compound; case; method; isotropic hyperfine parameter a for ¹¹B [MHz]; ¹¹B anisotropic hyperfine constant b (A∥ = a + 2b) [MHz]; e²qQ/h for ¹¹B [MHz]; Voronoi spin population of the atom [electrons]
hexagonal boron nitride; B_N-B_N pair, at the measured lattice, charge -1, spin 1/2, about Cs symmetry, nucleus: B with 1 N at 1.38 Å and 2 B at 1.56 Å, 1.56 Å from the atom with the most spin; DD-PBE0 on HSE06 geometries; -13.9; 6.72; -3.47; 0.026